triclinic Au(SeO₃)Cl (space group P-1, No. 2) by r2SCAN+rVV10 → magnetic moment per atom 0.00 μB per atom
AlGeO3 (space group P-31m) by DFT-HSE06 → magnetic moment per atom 0.00 μB per atom
orthorhombic Ca₂CuAg (space group Amm2, No. 38) by DFT-r2SCAN → magnetic moment per atom 0.00 μB per atom
rhombohedral Ta₂W₅ (space group R-3m, No. 166) by DFT (LDA) → magnetic moment per atom 0.00 μB per atom
tetragonal CaFe₂Si₂ (space group I4/mmm, No. 139) by DFT-r2SCAN → magnetic moment per atom 0.00 μB per atom
cubic ZrTa₃N₆ (space group Ia-3, No. 206) by DFT-r2SCAN → magnetic moment per atom 0.00 μB per atom
triclinic Ga₇Si₈AsO₂₈ (space group P1, No. 1) by DFT-r2SCAN → magnetic moment per atom 0.00 μB per atom
Ag3Al5 (space group Cm) by r2SCAN+rVV10 → magnetic moment per atom 0.00 μB per atom
rhombohedral Sb₂TeS₂ (space group R3m, No. 160) by rev-vdW-DF2 → magnetic moment per atom 0.00 μB per atom
orthorhombic Mg₃ZnTe₄ (space group Pmn2₁, No. 31) by r2SCAN+rVV10 → magnetic moment per atom 0.00 μB per atom
cubic Pd₇Cu (space group Fm-3m, No. 225) by DFT-PBEsol → magnetic moment per atom 0.00 μB per atom
orthorhombic Mg₂CdSeS₂ (space group Cmc2₁, No. 36) by DFT-HSE06 → magnetic moment per atom 0.00 μB per atom
monoclinic NiGe₃S₈F₄₈ (space group C2/m, No. 12) by r2SCAN+rVV10 → magnetic moment per atom 0.00 μB per atom
monoclinic Ba₄DyO(BO₃)₃ (space group Cm, No. 8) by r2SCAN+rVV10 (remark: 4f moments left out) → magnetic moment per atom 0.00 μB per atom
cubic La₅Ru₃Ga₂ (space group I2₁3, No. 199) by DFT-r2SCAN → magnetic moment per atom 0.00 μB per atom
tetragonal TiMnPt₂ (space group I4/mmm, No. 139) by DFT-r2SCAN → magnetic moment per atom 0.00 μB per atom
tetragonal Ti₃Ag₂ (space group I4/mmm, No. 139) by DFT-r2SCAN → magnetic moment per atom 0.09 μB per atom
monoclinic CuC₃N₇H₂ (space group P2₁/c, No. 14) by r2SCAN+rVV10 → magnetic moment per atom 0.00 μB per atom
cubic Sc₃PbN (space group Pm-3m, No. 221) by r2SCAN+rVV10 → magnetic moment per atom 0.00 μB per atom
monoclinic Pa₃Pd₇P₄ (space group C2/m, No. 12) by DFT-r2SCAN → magnetic moment per atom 0.06 μB per atom
orthorhombic YInS₃ (space group P2₁2₁2₁, No. 19) by HSEsol → magnetic moment per atom 0.00 μB per atom
tialite (aluminum titanate) by r2SCAN+rVV10 → magnetic moment per atom 0.00 μB per atom
monoclinic HgGa₄As₄Se (space group Cm, No. 8) by HSE06+D3 → magnetic moment per atom 0.00 μB per atom
CsCrO3Cl (space group Pnma) by r2SCAN+rVV10 → magnetic moment per atom 0.00 μB per atom
monoclinic Ba₃Ga₂O₆ (space group C2/c, No. 15) by DFT-r2SCAN → magnetic moment per atom 0.00 μB per atom
monoclinic RbNa₃Hg (space group P2₁/m, No. 11) by r2SCAN+rVV10 → magnetic moment per atom 0.00 μB per atom
tetragonal Sr₁₆ScRh₇Ta₈O₄₈ (space group I4/m, No. 87) by r2SCANh → magnetic moment per atom 0.00 μB per atom
tetragonal Zr₈SnSi₇O₃₂ (space group I-4, No. 82) by DFT-r2SCAN → magnetic moment per atom 0.00 μB per atom
orthorhombic Sm₃GaO₆ (space group Cmc2₁, No. 36) by DFT-r2SCAN (remark: 4f moments left out) → magnetic moment per atom 0.00 μB per atom
rhombohedral Al₆Ge₅ (space group R-3c, No. 167) by DFT-r2SCAN → magnetic moment per atom 0.00 μB per atom
Sr16MnGe15O48 (space group Fm-3m) by r2SCANh (remark: the magnetic order is undecided) → magnetic moment per atom 0.04 μB per atom
Sc5Sn (space group Cmmm) by DFT-r2SCAN (remark: the magnetic order is undecided) → magnetic moment per atom 0.47 μB per atom